tetragonal Ir3NiCu2 (space group #99); r²SCAN; density of states within about 0.2 eV of the Fermi level 0.911 states/eV per atom
tetragonal URuGa5 (space group #123), +2.4% [110]/[001] shear strain; r²SCAN (remark: not the ground state); net moment 0.32 μB per atom
orthorhombic Na2ZnBr4 (space group #65); r2SCAN+D3(BJ) (remark: doubtful: it includes the strain energy of another functional's geometry); energy of formation -1.60 eV per atom
CdAl4Sb4S (space group R3m); GGA-PBEsol; energy of formation -0.23 eV per atom
Ca3GeSe4 (space group P4/mmm); r²SCAN; mean electron mass 0.17 electron masses
orthorhombic CaPbSn2O6 (space group #25); r²SCAN; volume 13.5 Å³ per atom
Fe5Co4Pt (space group P4/mmm), +2.4% uniaxial strain along [001]; GGA-PBEsol; density of states within about 0.2 eV of the Fermi level 0.780 states/eV per atom; spin polarisation near the Fermi level -57.29 %; largest spin moment on one atom 2.784 μB; energy relative to the unstrained cell 2.293 meV/atom; uniaxial stress, positive in tension 2.749 GPa
rhombohedral LuCuO3 (space group #167); GGA-PBEsol; density of states within about 0.2 eV of the Fermi level 0.252 states/eV per atom